Task: estimate the HSE06 on r²SCAN+rVV10 geometries result for a free-standing (001) film of 6 cation layers cut from tetragonal (P42/nmc) HfO2 (indexed on a 3.6 × 3.6 × 5.2 Å cell, with 1 × (O added as a peroxide) on each face per 25 Å² cell) (remark: not checked against measurements; it may have no barrier to the lower form; only metastable; the k-mesh can miss a band edge).
Answer: electron affinity (E_vac − bulk EC), higher-E_vac face 2.81 eV and EA (bulk band edge, lower-vacuum-level surface) 2.69 eV

Q: What does r²SCAN+rVV10 give for a freestanding Hf0.5Zr0.5O2 membrane with (001) faces and 2 cation layers, derived from the monoclinic P21/c polymorph (alternating Hf/Zr layers, coverage of 2 H2O per 27 Å² surface cell on each side) (remark: not checked against measurements; sensitive to the arrangement of H; the k-mesh can miss a band edge)?
A: The electron affinity (E_vac − bulk EC), higher-E_vac face is 2.12 eV and the EA (bulk band edge, lower-vacuum-level surface) is 1.88 eV.

Task: estimate the r²SCAN+rVV10 result for a freestanding ZrO2 membrane with (001) faces and 6 cation layers, derived from the monoclinic P21/c polymorph (2 O replaced by 2 F apiece on each surface per 27 Å² cell) (remark: not checked against measurements; the k-mesh can miss a band edge).
Answer: electron affinity (EA) based on the bulk conduction band edge, averaged over the top and bottom surfaces 5.18 eV